Computed values

m-HfO2, La–W defect pair (La_Hf–W_Hf), charge -2, spin 3/2, about C1 symmetry, nucleus: W with 6 O at 2.03 to 2.20 Å, part of the defect and with the most spin by HSE06 (remark: transition-metal guests' couplings missed their lab check; the orbital term is left out, and may be large; the isotropic part lacks core polarization; in a test radical the isotropic part was over 25% off the all-electron value) -> anisotropic ¹⁸³W hyperfine coupling constant b (A∥ = a + 2b) 1.94 MHz